Simulation summary

We ran GGA-PBEsol on the (11-20) surface plane of ordered InAs0.5Sb0.5 [R3m] (film 8.9 angstroms in thickness) and found that its specific surface energy is 0.43 J m⁻². When the (11-20) surface plane of delafossite YCuO2 [R-3m] (film 7.0 angstroms in thickness) is calculated with GGA-PBE, the specific surface energy is 0.91 J m⁻². When the (001) surface plane of FeSi-type RuSi (film 9.4 angstroms in thickness) is calculated with GGA-PBE (remark: doubtful: it includes the strain energy of another functional's geometry), the specific surface energy is 2.04 J m⁻². When the (100) surface plane of Cu2SrO3 [Pmmn] (film 3.9 angstroms in thickness) is calculated with GGA-PBEsol, the specific surface energy is 0.98 J m⁻². When the (10-10) surface plane of Na3As-type Li3P (film 7.3 angstroms in thickness) is calculated with MACE-MPA-0+D3(BJ) (machine-learned potential), the specific surface energy is 1.74 J m⁻². When the (11-20) surface plane of Ga3PAsSb [P3m1] (film 4.1 angstroms in thickness) is calculated with GGA-PBEsol (remark: doubtful: it includes the strain energy of another functional's geometry), the specific surface energy is 0.52 J m⁻². We ran GGA-PBEsol on the (010) surface plane of In3PAsSb [Imm2] (film 8.9 angstroms in thickness) (remark: doubtful: it includes the strain energy of another functional's geometry) and found that its specific surface energy is 0.49 J m⁻². When the (10-10) surface plane of L11 CuNi (film 3.6 angstroms in thickness) is calculated with SevenNet-0 (machine-learned potential), the specific surface energy is 1.82 J m⁻².